## HgCa₃F₈ (Pm3̄m)
HSE06 hybrid DFT results
calculated bandgap energy: 5.30 eV

## RbGeAs (P3m1)
PBEsol+D3 results
formation enthalpy: -0.31 eV/atom

## TaWN2 (Cmc21)
WC results
remark: doubtful: it includes the strain energy of another functional's geometry
formation enthalpy: -1.03 eV/atom

## Zn4Sn3GeN8 (P1), at 5 GPa
HSE06 hybrid DFT results
remark: without LO-TO splitting
highest optical phonon frequency at Γ: 754 1/cm

## WNbVC₃ (I4mm)
PBEsol+DMFT results
largest long-lived d-shell local moment in the paramagnetic state: 0.277 μB
largest instantaneous d-shell magnetic moment: 1.804 μB
m*/m_band: 1.192

## D022 Ni₃Ta
WC results
density of electronic states g(E) within roughly 0.2 eV on either side of the Fermi level: 0.375 states/eV per atom
average Fermi velocity: 4.373 10⁵ m/s

## InAgTe₂ (I4̄2d), [110] axis strained uniaxially by +1.5%
HSE06 hybrid DFT results
calculated direct gap E_g,dir: 0.962 eV
elastic strain energy: 0.949 meV atom⁻¹
σ (uniaxial, tension positive): 0.596 GPa
measured: unstrained InAgTe2 (I-42d): smallest direct gap = 1.12 eV (300 K, absorption)

## YMg₂Si₂ (P4/mmm)
mBEEF results
density of electronic states g(E) within roughly 0.2 eV on either side of the Fermi level: 0.285 states/eV per atom

## TaTl₃Te₄ (I4̄3m)
HSE06 hybrid DFT results
calculated direct gap E_g,dir: 2.231 eV

## Zn₄Ca₃BaGe₄ (C2/m), [001] axis strained uniaxially by -1.6%
r2SCAN meta-GGA results
minimum optical phonon frequency ω_min at the Γ point (imaginary modes negative): 60.87 1/cm

## Zn₄CdMgSe₂Te₄ (C222), strained +1.2% in shear between [100] and [010]
DFT (PBEsol) results
minimum optical phonon frequency ω_min at the Γ point (imaginary modes negative): 40.13 1/cm

## BeCN₂ (I4̄m2), +4.5% (001) biaxial strain
r2SCAN meta-GGA results
elastic strain energy: 20.10 meV atom⁻¹
⟨σ_∥⟩ (tension positive): 7.348 GPa